DFT results

At the HSE06 level, Ac2Cl8CsK (space group Imma) shows a formation energy referenced to the Fd-3m phases of KAcCl4 and CsAcCl4 of -0.864 meV atom⁻¹.